crystal, space group, method, direct absorption onset at α = 1 μm⁻¹ [eV], calculated onset energy in excess of the band gap Eg [eV], direct absorption onset at α = 10 μm⁻¹ [eV], direct contribution to the absorption coefficient at 589 nm [per μm], ideal solar cell efficiency for a 0.5 μm thick absorber with direct absorption only [%]
LiBaVF6, C2, r²SCAN+U shifted to the HSE06 gap, 3.78, 0.04, 7.65, 0.00, 0.1
ordered Ba₀.₇₅Sr₀.₂₅F₂, I4/mmm, r²SCAN shifted to the HSE06 gap, 8.84, 0.17, 9.52, 0.00, 0.0
BaLu2CuO5, Pnma, r²SCAN shifted to the HSE06 gap, 3.75, 0.04, 3.79, 0.00, 0.4
Cs₂U₃TaO₁₂, C2/m, r²SCAN+U shifted to the HSE06 gap, 4.21, 1.35, 4.43, 0.00, 1.0
C5H3ClCuN2O2, Pbcm, r²SCAN+rVV10 shifted to the HSE06 gap, 3.07, 0.13, 4.06, 0.00, 3.7
SrSn2Cl6·5H2O, C2/c, r²SCAN+rVV10 shifted to the HSE06 gap, 4.89, 0.07, 4.96, 0.00, 0.0
Bi₂₅VO₄₀, C2, r²SCAN shifted to the HSE06 gap, 3.62, 0.66, 3.95, 0.00, 1.2
Rb₅EuMo₄O₁₆, P2/m, r²SCAN shifted to the HSE06 gap, 3.09, 0.03, 7.00, 0.00, 2.9